{"compound": "Y-Pt-Cu compound YPt₂Cu₂", "space_group": "I4/mmm", "system": "(100) slab, 5.6 Å film", "method": "vdW-DF-C09", "remark": "doubtful: it includes the strain energy of another functional's geometry", "surface energy [J/m²]": 2.02}
{"compound": "Y-Pt-Zn-Al compound YPtZnAl₂", "space_group": "I4mm", "system": "(100) slab, 12.2 Å film", "method": "TM", "remark": "doubtful: it includes the strain energy of another functional's geometry", "surface energy [J/m²]": 1.72}
{"compound": "Ba₂FN", "space_group": "R-3m", "system": "(10-10) slab, 8.0 Å film", "method": "r2SCAN", "surface energy [J/m²]": 0.74}
{"compound": "GeSc₄Te₄", "space_group": "C2/m", "system": "(110) slab, 15.1 Å film", "method": "PBEsol", "surface energy [J/m²]": 1.10}
{"compound": "V₅GaGe₂ (vanadium gallium germanide)", "space_group": "I4/mcm", "system": "(101) slab, 4.3 Å film", "method": "PBEsol", "surface energy [J/m²]": 2.14}
{"compound": "La3Pt2CuIn3", "space_group": "P-62m", "system": "(10-10) surface, 20.0 Å film", "method": "HSE06", "remark": "doubtful: it includes the strain energy of another functional's geometry", "surface energy [J/m²]": 1.17}
{"compound": "Sc₃Se₂Te₂", "space_group": "C2/m", "system": "(110) slab, 11.1 Å film", "method": "PBEsol", "surface energy [J/m²]": 0.68}
{"compound": "Ti3Te4", "space_group": "C2/m", "system": "(110) surface, 10.7 Å film", "method": "r2SCAN", "surface energy [J/m²]": 0.65}
{"compound": "Hf4TiC2N3", "space_group": "Immm", "system": "(010) surface, 9.0 Å film", "method": "HSE06", "remark": "doubtful: it includes the strain energy of another functional's geometry", "surface energy [J/m²]": 1.52}
{"compound": "Ca-Ag compound Ca₃Ag₂", "space_group": "P4/mbm", "system": "(100) slab, 8.0 Å film", "method": "r2SCAN+SOC", "surface energy [J/m²]": 0.70}
{"compound": "Ag2GeSTe2", "space_group": "Cmc21", "system": "(010) surface, 10.9 Å film", "method": "PET-OMAD-S (machine-learned potential)", "surface energy [J/m²]": 0.21}
{"compound": "CdNa₂STe", "space_group": "P3m1", "system": "(11-20) slab, 4.6 Å film", "method": "r2SCAN", "surface energy [J/m²]": 0.31}
{"compound": "NiS₂Te", "space_group": "R-3m", "system": "(11-20) slab, 3.4 Å film", "method": "r2SCAN", "surface energy [J/m²]": 0.28}
{"compound": "L21 InPd₂Zr", "system": "(110) slab, 6.9 Å film", "method": "MS-PBEl", "remark": "doubtful: it includes the strain energy of another functional's geometry", "surface energy [J/m²]": 1.36}
{"compound": "Ir-Co compound IrCo", "space_group": "P-3m1", "system": "(10-11) slab, 8.8 Å film", "method": "HISS", "remark": "doubtful: it includes the strain energy of another functional's geometry", "surface energy [J/m²]": 2.77}
{"compound": "MgZn₂O₃ (magnesium zinc oxide)", "space_group": "P-3m1", "system": "(11-20) slab, 9.0 Å film", "method": "TM", "remark": "doubtful: it includes the strain energy of another functional's geometry", "surface energy [J/m²]": 2.03}